With DFT (r2SCAN), we obtain for Sn$_2$SeS$_3$ [R$\bar{3}$m, rhombohedral] an E$_f$ of -0.47 eV/atom.

Calculations on Ti$_2$MoNbRu$_4$ [Pmmm, orthorhombic] with DFT (PBE) yield an E$_f$ of -0.37 eV/atom.

With PET-OMat-S (machine-learned potential), we obtain for TaMnZn [Ama2, orthorhombic] an E$_f$ of -0.05 eV/atom.

With SevenNet-0 (machine-learned potential), we obtain for ZrPtS$_2$Se$_2$ [P2/m, monoclinic] (remark: doubtful: it includes the strain energy of another functional's geometry) an E$_f$ of -0.82 eV/atom.

With PET-OMat-S (machine-learned potential), we obtain for NiAl$_3$ (nickel trialuminide) [R$\bar{3}$m, rhombohedral] an E$_f$ of -0.24 eV/atom. Experimentally, NiAl3 (ε, Pnma) has a formation enthalpy of -150.7 kJ/mol, or -0.3905 eV/atom.

Calculations on HfPt2Se6 [P-3m1] with r2SCAN+rVV10 (remark: doubtful: it includes the strain energy of another functional's geometry) yield an E$_f$ of -0.81 eV/atom.

With DFT (PBEsol), we obtain for HgBe$_3$S$_2$Se$_2$ [Pmm2, orthorhombic] an E$_f$ of -0.69 eV/atom.

With DFT-LDA, we obtain for W$_2$SeTe$_3$ [P$\bar{3}$m1, trigonal] (remark: doubtful: it includes the strain energy of another functional's geometry) an E$_f$ of -0.19 eV/atom.

Calculations on Hg4S3Se [C2/m] with DFT-LDA (remark: doubtful: it includes the strain energy of another functional's geometry) yield an E$_f$ of -0.15 eV/atom.

Calculations on B$_2$Al$_4$N$_3$Sb$_3$ [P3m1, trigonal] with DFT (r2SCAN) (remark: doubtful: it includes the strain energy of another functional's geometry) yield an E$_f$ of -0.05 eV/atom.

Calculations on MoNi3Ge2Si2 [Pm] with optB88-vdW (remark: doubtful: it includes the strain energy of another functional's geometry) yield an E$_f$ of -0.20 eV/atom.

Calculations on Mg2Hg2STe3 [Pmm2] with WC (remark: doubtful: it includes the strain energy of another functional's geometry) yield an E$_f$ of -0.55 eV/atom.